Computed values

Crystal; Symmetry; Case; Method; Remark; Result
V2PtSi2; Immm; -; GGA-PBEsol; -; "density of states within about 0.2 eV of the Fermi level 0.712 states/eV per atom; shear modulus (Hill average) 69.30 GPa; Young's modulus (Hill average) 186.9 GPa; Poisson's ratio (Hill average) 0.348; longitudinal speed of sound in a polycrystal 5.870 km/s; transverse speed of sound in a polycrystal 2.833 km/s"
Al2AgCu5; P4/mmm; -; r²SCAN; -; density of states within about 0.2 eV of the Fermi level 0.288 states/eV per atom
CsCl-type VRu; -; -; r2SCAN+SOC; -; density of states within about 0.2 eV of the Fermi level 1.556 states/eV per atom
Ti3LiAl2; Cmmm; -; LDA; -; density of states within about 0.2 eV of the Fermi level 1.060 states/eV per atom
Au3Ag3Sn2; P-6m2; -; WC; -; density of states within about 0.2 eV of the Fermi level 0.284 states/eV per atom
trigonal LaMgNi2Ga2; P-3m1; at 3 GPa; LDA (VWN); -; density of states within about 0.2 eV of the Fermi level 0.611 states/eV per atom
La3NiAl5; P-62m; -; r²SCAN; -; density of states within about 0.2 eV of the Fermi level 0.603 states/eV per atom
tetragonal BaMg2In2; I4/mmm; -; HSE06; -; density of states within about 0.2 eV of the Fermi level 0.451 states/eV per atom
monoclinic Ca2Mn2Ge2C; C2/m; -; GGA-PBEsol; -; "density of states within about 0.2 eV of the Fermi level 0.653 states/eV per atom; spin polarisation near the Fermi level -42.55 %; shear modulus (Hill average) 53.77 GPa; Young's modulus (Hill average) 132.2 GPa; largest spin moment on one atom 1.120 μB; Poisson's ratio (Hill average) 0.229"
orthorhombic TiRuAl4; Cmmm; -; HISS+SOC; -; density of states within about 0.2 eV of the Fermi level 0.201 states/eV per atom
trigonal Pt2S3Te; P3m1; (0001) plane strained biaxially by -1.5%; LDA+SOC; -; density of states within about 0.2 eV of the Fermi level 0.222 states/eV per atom
orthorhombic CrRh; Pmma; -; r²SCAN; -; "density of states within about 0.2 eV of the Fermi level 1.008 states/eV per atom; mean Fermi velocity 3.566 10⁵ m/s"
tetragonal TiPd4; I4/m; at the lattice parameters of CrPd4; GGA-PBEsol; -; density of states within about 0.2 eV of the Fermi level 0.996 states/eV per atom
orthorhombic Sc2HfN; Immm; -; HSE06; -; "density of states within about 0.2 eV of the Fermi level 0.481 states/eV per atom; mean Fermi velocity 3.815 10⁵ m/s"
tetragonal TiW; I4/mmm; -; WC; -; density of states within about 0.2 eV of the Fermi level 1.433 states/eV per atom
cubic TiV4W; F-43m; (001) plane strained biaxially by +2%; GGA-PBEsol; -; "density of states within about 0.2 eV of the Fermi level 1.489 states/eV per atom; energy relative to the unstrained cell 7.583 meV/atom; mean in-plane stress, positive in tension 4.386 GPa"
orthorhombic Ta2NbAsP2; Amm2; under uniaxial strain of -3% in the [001] direction; LAK; -; density of states within about 0.2 eV of the Fermi level 0.134 states/eV per atom
cubic IrGe; P213; -; r2SCAN-L; -; density of states within about 0.2 eV of the Fermi level 0.205 states/eV per atom
tetragonal Hf4PtPd; P4/mmm; under uniaxial strain of +1.2% in the [001] direction; r2SCAN+SOC; -; "density of states within about 0.2 eV of the Fermi level 0.558 states/eV per atom; energy relative to the unstrained cell 0.614 meV/atom; uniaxial stress, positive in tension 1.022 GPa"
hexagonal VCrIr3Mn3; P-6m2; under uniaxial strain of -1% in the [11-20] direction; HSE06; doubtful: the cells may differ in a second way, such as a distortion that only some of them made, so their differences needn't come from the stated change; "density of states within about 0.2 eV of the Fermi level 0.635 states/eV per atom; energy relative to the unstrained cell -27.41 meV/atom; uniaxial stress, positive in tension 1.706 GPa"
Ba2AgCuBi2; P-6m2; -; PBEsol+D3(BJ); -; density of states within about 0.2 eV of the Fermi level 0.059 states/eV per atom
HfTa2W3; P-3m1; on the lattice of TiTa2W3; SCAN+rVV10; -; density of states within about 0.2 eV of the Fermi level 0.878 states/eV per atom
orthorhombic ScTaB4; Immm; -; GGA-PBEsol; -; "density of states within about 0.2 eV of the Fermi level 0.120 states/eV per atom; shear modulus (Hill average) 260.0 GPa; Young's modulus (Hill average) 587.5 GPa; Drude plasma energy (mean over directions) 4.380 eV; resistivity times mean free path, ρλ (mean over directions) 20.25 10⁻¹⁶ Ω m²; Poisson's ratio (Hill average) 0.130"
B2 CoGa; -; -; HSE06; -; "density of states within about 0.2 eV of the Fermi level 0.278 states/eV per atom; mean Fermi velocity 4.161 10⁵ m/s"
rhombohedral Ba2GaAl; R3m; (0001) plane strained biaxially by +4.5%; LDA (VWN); -; density of states within about 0.2 eV of the Fermi level 0.820 states/eV per atom
orthorhombic Nb3B4; Immm; -; r2SCAN+SOC; -; density of states within about 0.2 eV of the Fermi level 0.284 states/eV per atom
tetragonal PtPdSn4; P4/mmm; -; HISS; -; density of states within about 0.2 eV of the Fermi level 0.277 states/eV per atom
cubic Nb2TaMo; Fm-3m; -; MS0; -; "density of states within about 0.2 eV of the Fermi level 1.060 states/eV per atom; mean Fermi velocity 6.010 10⁵ m/s"
trigonal Ge3S4Se2; P3m1; -; rVV10; -; density of states within about 0.2 eV of the Fermi level 0.203 states/eV per atom
tetragonal Ti4Fe; I4/m; at 6 GPa; r²SCAN; -; density of states within about 0.2 eV of the Fermi level 1.160 states/eV per atom
tetragonal Y4ZnAl; P4/mmm; -; SCAN; -; density of states within about 0.2 eV of the Fermi level 1.055 states/eV per atom
orthorhombic Ti3Hf; Amm2; -; SCAN; -; "density of states within about 0.2 eV of the Fermi level 0.925 states/eV per atom; mean Fermi velocity 2.859 10⁵ m/s"